We ran optB88-vdW on Nb [Fddd, orthorhombic] (under 9 GPa pressure) and found that its lowest optical-branch frequency at the BZ center (negative for an imaginary mode) is 20.66 cm⁻¹.
We ran r2SCAN on Ga3NAs2 [P3m1, trigonal] (under biaxial strain of +2.4% in the (10-10) plane, other dimensions fixed) and found that its lowest optical-branch frequency at the BZ center (negative for an imaginary mode) is 61.12 cm⁻¹.
When CoInSi [P21/m] (+3% biaxial strain in the (010) plane) is calculated with PBEsol, the lowest optical-branch frequency at the BZ center (negative for an imaginary mode) is 100.8 cm⁻¹.
We ran r2SCAN on A15 W ((001) plane strained biaxially by -0.75%) and found that its lowest optical-branch frequency at the BZ center (negative for an imaginary mode) is 101.2 cm⁻¹.
We ran EAM (force field) on Ti3Au [P4/mmm, tetragonal] ((001) plane strained biaxially by +1%) (remark: doubtful: it relaxed to a cell whose proportions differ from the given one's by over 8%) and found that its lowest optical-branch frequency at the BZ center (negative for an imaginary mode) is 82.43 cm⁻¹.
When NaTlSe2S [Cm, monoclinic] is calculated with PBEsol, the lowest optical-branch frequency at the BZ center (negative for an imaginary mode) is 46.80 cm⁻¹.
We ran r2SCAN on TiTaCo2Si2 [Amm2, orthorhombic] and found that its lowest optical-branch frequency at the BZ center (negative for an imaginary mode) is 93.14 cm⁻¹.
We ran HSE06 on NbAu [Pmma, orthorhombic] and found that its lowest optical-branch frequency at the BZ center (negative for an imaginary mode) is 58.52 cm⁻¹.